Simulation summary

Hg2SeTe (space group P3m1), (11-20) surface, 9.1 Å film by WC -> ionization potential (IP) 5.2 eV
PbSe, (110) film, about 13 Å thick, with Ge for the outermost Pb by r2SCAN+rVV10 -> ionization potential (IP) 5.5 eV
monoclinic LiBO<sub>2</sub>(0 1 0) surface, 10.9 Å slab by LDA -> ionization potential (IP) 6.7 eV
Pb<sub>3</sub>S<sub>2</sub>Se(11-20) surface (space group No. 164), 8.4 Å slab by PBE -> ionization potential (IP) 4.6 eV
BN (space group No. 42), free-standing 2D crystal, 1 monolayer by LDA -> ionization potential (IP) 6.1 eV
SbI3, sheet by LDA -> ionization potential (IP) 6.0 eV
SnGe<sub>2</sub>N<sub>4</sub>(0 1 0) surface (space group No. 11), 6.4 Å slab by PBEsol -> ionization potential (IP) 6.0 eV
In5P3Sb2 (space group R3m), (11-20) surface, 6.5 Å film by PBE0 -> ionization potential (IP) 5.6 eV